BiSb3W2O12 (space group Cm) / r²SCAN / conduction-band effective mass: 1.04 m₀
rhombohedral Cs3K3Te2SSe3 (space group R3) / GGA-PBEsol / conduction-band effective mass: 0.37 m₀
tetragonal Cd2SnPbP4 (space group I-4) / r²SCAN (remark: doubtful: the gap is so narrow that the bands may be inverted) / conduction-band effective mass: 0.03 m₀
orthorhombic Cs3AgF4 (space group Immm) / r2SCAN+rVV10 / conduction-band effective mass: 0.65 m₀
SrCaAg2As2 (space group P-3m1) / HSE / conduction-band effective mass: 0.04 m₀
CoS2Cl2 (space group C2/m) / TM (remark: doubtful) / conduction-band effective mass: 0.81 m₀
trigonal RbMgIrCl6 (space group P312) / r2SCAN+SOC (remark: doubtful) / conduction-band effective mass: 6.39 m₀
orthorhombic Cs2AsPS6 (space group Imm2) / MS1 / conduction-band effective mass: 1.22 m₀
SrIn2P2 (space group R-3m) / r2SCAN+D3(BJ)-ATM / conduction-band effective mass: 0.10 m₀
Ba6Sc3AlO12 (space group Amm2) / r²SCAN / conduction-band effective mass: 1.04 m₀
tetragonal Sr5SSe4 (space group I4/mmm) / GGA-PBEsol (remark: doubtful) / conduction-band effective mass: 0.38 m₀
monoclinic Sb6SeTe8 (space group C2/m), isolated sheet, number of layers: 1 / rev-vdW-DF2 / conduction-band effective mass: 0.10 m₀
monoclinic HgGa2Se2 (space group C2/m) / r²SCAN (remark: doubtful) / conduction-band effective mass: 0.28 m₀
orthorhombic Ba3SrO4 (space group Cmmm) / r2SCAN+rVV10 (remark: doubtful) / conduction-band effective mass: 0.51 m₀
orthorhombic Cu2CdSiS2Te2 (space group Fmm2) / GGA-PBEsol / conduction-band effective mass: 0.14 m₀
cubic PbGa2O4 (space group Fd-3m) / GGA-PBEsol / conduction-band effective mass: 3.09 m₀
Cd2SiGeP4 (space group I-4) / r²SCAN / conduction-band effective mass: 0.26 m₀
GaB5N6 (space group P-62m) / rev-vdW-DF2 / conduction-band effective mass: 0.98 m₀
GeSiO4 (space group P21/c) / r²SCAN / conduction-band effective mass: 0.38 m₀
LuAlH6 (space group Fm-3m) / r²SCAN / conduction-band effective mass: 0.69 m₀
trigonal Sr3SSe2 (space group P-3m1) / r²SCAN / conduction-band effective mass: 0.40 m₀
triclinic NaBH3 (space group P-1) / GGA-PBEsol / conduction-band effective mass: 0.66 m₀
triclinic Mo4S6TeSe (space group P1) / rev-vdW-DF2 / conduction-band effective mass: 0.69 m₀
monoclinic ZrTi2Sn2S10 (space group C2/m), isolated sheet, number of layers: 1 / r2SCAN+D3(BJ) / conduction-band effective mass: 0.61 m₀
monoclinic SrBiO2Cl (space group P21/m) / GGA-PBEsol / conduction-band effective mass: 0.83 m₀
rhombohedral HfPt2S6 (space group R-3), isolated sheet, 2-layer slab / r2SCAN+D3(BJ) / conduction-band effective mass: 0.88 m₀
triclinic KNa2YBrCl5 (space group P1) / GGA-PBEsol (remark: doubtful) / conduction-band effective mass: 4.08 m₀
Ge4SSe3 (space group Cmc21) / HLE16 / conduction-band effective mass: 0.32 m₀
rhombohedral CuP2BiSe6 (space group R-3) / rev-vdW-DF2 / conduction-band effective mass: 0.16 m₀
rhombohedral hafnium disulfide (space group R-3m), isolated sheet, 3-layer slab / LDA / conduction-band effective mass: 0.42 m₀
La3NOS2 (space group C2/m) / r2SCAN+D3(BJ) / conduction-band effective mass: 0.98 m₀
orthorhombic H4Hg2N2BrCl (space group Pmm2) / rev-vdW-DF2 / conduction-band effective mass: 0.54 m₀